Si2STe3 [Cm] by optB86b-vdW (remark: doubtful: it includes the strain energy of another functional's geometry) => formation enthalpy -0.14 eV/atom
V2CN [Amm2] by HSE06 => θ_D^el 814.1 K